We ran DFT (PBEsol) on intermetallic MnPtNi2 in Pmm2, orthorhombic ((001) in-plane biaxial strain of +2%, no out-of-plane cell relaxation) and found that its average nearest-neighbor distance ⟨d_NN⟩ is 2.541 Å, its d_min(Mn–first shell) is 2.534 Å and its longest Mn bond length in the first coordination shell is 2.754 Å.
We ran DFT (PBE) on MnP-type platinum monosilicide ([001], [100] shear strain component = +3%) and found that its average nearest-neighbor distance ⟨d_NN⟩ is 2.433 Å, its d_min(Si–first shell) is 2.410 Å and its longest Si bond length in the first coordination shell is 2.895 Å.
When intermetallic Mo2CoNi in P2/m, monoclinic (fixed Fe2CoNi cell) is calculated with DFT (PBE), the average nearest-neighbor distance ⟨d_NN⟩ is 2.449 Å and the ⟨d_NN⟩ (Mo site, 14-fold coordination) is 2.621 Å.
We ran DFT (PBE) on SnSi3O8 in C2/m (+2% uniaxial strain along [010], other dimensions held) and found that its average nearest-neighbor distance ⟨d_NN⟩ is 1.836 Å, its d_min(Sn–first shell) is 2.039 Å and its longest Sn bond length in the first coordination shell is 2.071 Å.
We ran PBE+D3(BJ) on CuO4I in I-42m, tetragonal (fixed AgO4I cell) (remark: doubtful) and found that its average nearest-neighbor distance ⟨d_NN⟩ is 1.916 Å and its ⟨d_NN⟩ (Cu site, 4-fold coordination) is 2.021 Å.
When GeSi11 in P3m1, trigonal (fixed PbSi11 cell) is calculated with DFT (PBEsol), the average nearest-neighbor distance ⟨d_NN⟩ is 2.395 Å and the ⟨d_NN⟩ (Ge site, 4-fold coordination) is 2.422 Å.
When the barium sodium phosphide BaNaP6 in Cm, monoclinic ([001], [010] shear strain component = +3.38%) is calculated with r2SCAN meta-GGA, the average nearest-neighbor distance ⟨d_NN⟩ is 2.402 Å and the d_min(Ba–first shell) is 3.157 Å.
When a sheet of FeI2 (+1% uniaxial strain along a shortest lattice vector) is calculated with DFT (PBEsol), the average nearest-neighbor distance ⟨d_NN⟩ is 2.763 Å, the vertical distance between the top and bottom atoms is 3.198 Å, the d_min(Fe–first shell) is 2.763 Å, the longest Fe bond length in the first coordination shell is 2.774 Å and the in-plane lateral strain is -0.229 %.
We ran DFT (PBE) on InGaPAs in R3m, rhombohedral (fixed InAlPAs cell) and found that its average nearest-neighbor distance ⟨d_NN⟩ is 2.498 Å and its ⟨d_NN⟩ (Ga site, 4-fold coordination) is 2.478 Å.
When the hafnium zirconium tantalum nitride HfZr2TaN4 in P3m1, trigonal ((0001) in-plane biaxial strain of -1.5%, no out-of-plane cell relaxation) is calculated with DFT (PBE), the average nearest-neighbor distance ⟨d_NN⟩ is 2.228 Å, the d_min(N–first shell) is 2.204 Å and the longest N bond length in the first coordination shell is 2.307 Å.
We ran DFT (PBEsol) on intermetallic PdAgCu2 in P4/mmm, tetragonal ((001) in-plane biaxial strain of +1.5%, no out-of-plane cell relaxation) and found that its average nearest-neighbor distance ⟨d_NN⟩ is 2.650 Å, its d_min(Cu–first shell) is 2.650 Å and its longest Cu bond length in the first coordination shell is 2.823 Å.
When TaRu2Al in P4/mmm (+1.5% uniaxial strain along [100], other dimensions held) is calculated with DFT (PBE), the average nearest-neighbor distance ⟨d_NN⟩ is 2.686 Å, the d_min(Ru–first shell) is 2.678 Å and the longest Ru bond length in the first coordination shell is 3.164 Å.
We ran PBE+D3(BJ) on Pt3TeSe5 in P3m1, trigonal ((0001) in-plane biaxial strain of +4.5%, no out-of-plane cell relaxation) and found that its average nearest-neighbor distance ⟨d_NN⟩ is 2.607 Å, its d_min(Pt–first shell) is 2.592 Å and its longest Pt bond length in the first coordination shell is 2.669 Å.
We ran DFT (PBE) on CdS (cadmium monosulfide) in P6_3mc, hexagonal ((10-10) in-plane biaxial strain of +1%, no out-of-plane cell relaxation) and found that its average nearest-neighbor distance ⟨d_NN⟩ is 2.583 Å, its d_min(Cd–first shell) is 2.582 Å and its longest Cd bond length in the first coordination shell is 2.590 Å.
When LuScO3 (lutetium scandium oxide) in Pnma, orthorhombic (fixed GdScO3 cell) is calculated with DFT (PBE), the average nearest-neighbor distance ⟨d_NN⟩ is 2.150 Å and the ⟨d_NN⟩ (Lu site, 8-fold coordination) is 2.510 Å.
We ran DFT (PBEsol) on TiSiC2 in P63mc (on the lattice of ZrSiC2) and found that its average nearest-neighbor distance ⟨d_NN⟩ is 2.013 Å and its ⟨d_NN⟩ (Ti site, 4-fold coordination) is 2.092 Å.
When the lead hafnium zirconium oxide Pb2HfZrO6 in P4/mmm, tetragonal (fixed Pb2HfTiO6 cell) is calculated with r2SCAN meta-GGA, the average nearest-neighbor distance ⟨d_NN⟩ is 2.181 Å and the ⟨d_NN⟩ (Zr site, 6-fold coordination) is 2.023 Å.
We ran DFT (PBEsol) on Hf3Zr2C5 in R-3m (+3.6% shear strain between [0001] and [1-100]) and found that its average nearest-neighbor distance ⟨d_NN⟩ is 2.274 Å, its d_min(Hf–first shell) is 2.268 Å and its longest Hf bond length in the first coordination shell is 2.329 Å.
We ran r2SCAN meta-GGA on intermetallic Au2In in I4/mmm, tetragonal (fixed Au2Al cell) and found that its average nearest-neighbor distance ⟨d_NN⟩ is 2.770 Å and its ⟨d_NN⟩ (In site, 14-fold coordination) is 2.959 Å.
We ran DFT (PBE) on In5AlP2As4 in Pm (-2.4% biaxial strain in the (001) plane, other dimensions held) and found that its average nearest-neighbor distance ⟨d_NN⟩ is 2.531 Å, its d_min(As–first shell) is 2.460 Å and its longest As bond length in the first coordination shell is 2.641 Å.
When fluorite-type SnO2 in Fm-3m (on the lattice of ZrO2) is calculated with DFT (PBEsol), the average nearest-neighbor distance ⟨d_NN⟩ is 2.188 Å and the ⟨d_NN⟩ (Sn site, 8-fold coordination) is 2.188 Å.
We ran DFT (PBEsol) on intermetallic Li2Ga in P-62m, hexagonal (fixed Ag2Ga cell) and found that its average nearest-neighbor distance ⟨d_NN⟩ is 2.713 Å and its Li-site bond distance averaged over the first neighbor shell is 2.874 Å.
We ran rVV10 on Hf2Si4C5 in R-3m (on the lattice of Ta2Si4C5) and found that its average nearest-neighbor distance ⟨d_NN⟩ is 1.985 Å and its ⟨d_NN⟩ (Hf site, 3-fold coordination) is 2.215 Å.
When Ca3SbPO8 in R3m, rhombohedral (fixed Ca3AsPO8 cell) is calculated with DFT (PBEsol), the average nearest-neighbor distance ⟨d_NN⟩ is 1.825 Å and the ⟨d_NN⟩ (Sb site, 4-fold coordination) is 1.836 Å.